amorphous InGaZnO4 of low density (5.24 g/cm³), Zn atom (bonded to 3 O; 3.58 Å from the defect) at interstitial H (charge -1; as a hydroxyl; nearest metals Ga at 2.5 Å, Ga at 2.7 Å, In at 2.7 Å, Ga at 3.3 Å and Zn at 3.3 Å); r2SCAN meta-GGA (remark: not checked against measurements; a learned potential made the glass; metals trap two of the electrons, and in HSE06 such forms are almost never as stable as charge +1; includes a lasting rearrangement of the glass; without the cell's charged background, about 0.2 eV higher per unit of positive charge; with the core hole its sign may differ); Zn 1s XPS binding energy shift (initial-state approximation) referenced to the mean of all Zn sites in the defect-free film: 0.63 eV; Zn 1s BE shift (initial state only, same atom, defective minus pristine): -0.16 eV